Calculated properties

Calculations on trigonal TaHfPd2Se6 (No. 164) with r2SCAN+rVV10 yield a V/N of 21.7 A^3/atom.